Q: What does PBEsol give for Si3GeO8 (space group No. 5)?
A: The shortest distance from Si to its first shell of neighbours is 1.619 Å and the longest distance from Si to its first shell of neighbours is 1.631 Å.

Q: What does PBE give for TiTaGeSi3 (space group No. 5)?
A: The shortest distance from Si to its first shell of neighbours is 2.544 Å and the longest distance from Si to its first shell of neighbours is 3.293 Å.

Task: estimate the PBE result for Ti2PtNiSi4 (space group Pm).
Answer: shortest distance from Si to its first shell of neighbours 2.382 Å and longest distance from Si to its first shell of neighbours 2.959 Å

Task: estimate the PBE result for Pt4SiGe3 (space group No. 6).
Answer: shortest distance from Si to its first shell of neighbours 2.376 Å and longest distance from Si to its first shell of neighbours 2.555 Å

Task: estimate the PBE result for SiO2 (space group No. 5).
Answer: shortest distance from Si to its first shell of neighbours 1.617 Å and longest distance from Si to its first shell of neighbours 1.651 Å

Task: estimate the r²SCAN result for Mg2GeSiO6 (space group No. 9).
Answer: shortest distance from Si to its first shell of neighbours 1.607 Å and longest distance from Si to its first shell of neighbours 1.667 Å

Task: estimate the r²SCAN result for ThTc2Si2 (space group No. 139) (+0.8% (001) biaxial strain) (remark: doubtful: the k-mesh, or the interpolation on it, may be too coarse).
Answer: shortest distance from Si to its first shell of neighbours 2.423 Å and longest distance from Si to its first shell of neighbours 2.598 Å

Task: estimate the PBE result for GeSi5N8 (space group No. 6).
Answer: shortest distance from Si to its first shell of neighbours 1.725 Å and longest distance from Si to its first shell of neighbours 1.767 Å

Task: estimate the PBE result for RuNiGeSi (space group No. 6).
Answer: shortest distance from Si to its first shell of neighbours 2.335 Å and longest distance from Si to its first shell of neighbours 2.729 Å

Q: What does PBE give for Ti2SiGe (space group No. 10)?
A: The shortest distance from Si to its first shell of neighbours is 2.603 Å and the longest distance from Si to its first shell of neighbours is 2.917 Å.

Task: estimate the PBEsol result for GeSi2N4 (space group Pm).
Answer: shortest distance from Si to its first shell of neighbours 1.722 Å and longest distance from Si to its first shell of neighbours 1.773 Å

Q: What does PBEsol give for Ta5HfC3Si3 (space group Cm)?
A: The shortest distance from Si to its first shell of neighbours is 2.401 Å and the longest distance from Si to its first shell of neighbours is 3.133 Å.

Task: estimate the r²SCAN result for Mg4HfSiO8 (space group C2/m).
Answer: shortest distance from Si to its first shell of neighbours 1.783 Å and longest distance from Si to its first shell of neighbours 1.887 Å

Q: What does PBE give for Si2GeSn (space group No. 6)?
A: The shortest distance from Si to its first shell of neighbours is 2.371 Å and the longest distance from Si to its first shell of neighbours is 2.649 Å.

Q: What does PBEsol give for PdNi3Ge2Si2 (space group Pm)?
A: The shortest distance from Si to its first shell of neighbours is 2.233 Å and the longest distance from Si to its first shell of neighbours is 2.729 Å.

Q: What does PBEsol give for HfSiC2 (space group No. 8)?
A: The shortest distance from Si to its first shell of neighbours is 1.845 Å and the longest distance from Si to its first shell of neighbours is 1.989 Å.

Task: estimate the PBEsol result for In2GeSiO7 (space group No. 8).
Answer: shortest distance from Si to its first shell of neighbours 1.611 Å and longest distance from Si to its first shell of neighbours 1.655 Å

Q: What does PBE give for IrPtGeSi (space group Pm)?
A: The shortest distance from Si to its first shell of neighbours is 2.406 Å and the longest distance from Si to its first shell of neighbours is 2.925 Å.

Q: What does PBE give for GeSiN2O (space group No. 9)?
A: The shortest distance from Si to its first shell of neighbours is 1.647 Å and the longest distance from Si to its first shell of neighbours is 1.749 Å.

Q: What does PBE give for PdNi7Si8 (space group No. 6)?
A: The shortest distance from Si to its first shell of neighbours is 2.254 Å and the longest distance from Si to its first shell of neighbours is 2.789 Å.

Q: What does r²SCAN give for CoPtNi2Si4 (space group No. 6)?
A: The shortest distance from Si to its first shell of neighbours is 2.219 Å and the longest distance from Si to its first shell of neighbours is 2.607 Å.

Q: What does PBE give for Ge3Si3N8 (space group No. 5)?
A: The shortest distance from Si to its first shell of neighbours is 1.740 Å and the longest distance from Si to its first shell of neighbours is 1.771 Å.

Q: What does r²SCAN give for Sn2Si3 (space group No. 8)?
A: The shortest distance from Si to its first shell of neighbours is 2.373 Å and the longest distance from Si to its first shell of neighbours is 2.625 Å.

Task: estimate the r²SCAN result for Si4GeSn3 (space group No. 8).
Answer: shortest distance from Si to its first shell of neighbours 2.416 Å and longest distance from Si to its first shell of neighbours 2.598 Å

Q: What does PBEsol give for Ti2TaVGe2Si6 (space group No. 5)?
A: The shortest distance from Si to its first shell of neighbours is 2.489 Å and the longest distance from Si to its first shell of neighbours is 3.272 Å.

Q: What does PBE give for PtNi7Si8 (space group No. 8)?
A: The shortest distance from Si to its first shell of neighbours is 2.274 Å and the longest distance from Si to its first shell of neighbours is 2.808 Å.

Q: What does r²SCAN give for In4SiO8 (space group C2/m)?
A: The shortest distance from Si to its first shell of neighbours is 1.688 Å and the longest distance from Si to its first shell of neighbours is 1.688 Å.

Task: estimate the r²SCAN result for SiSn (space group No. 8).
Answer: shortest distance from Si to its first shell of neighbours 2.352 Å and longest distance from Si to its first shell of neighbours 2.611 Å

Task: estimate the LDA result for ZrTiSiGe (space group No. 6).
Answer: shortest distance from Si to its first shell of neighbours 2.468 Å and longest distance from Si to its first shell of neighbours 2.908 Å

Q: What does r²SCAN give for CuGaSiO4 (space group No. 9)?
A: The shortest distance from Si to its first shell of neighbours is 1.594 Å and the longest distance from Si to its first shell of neighbours is 1.690 Å.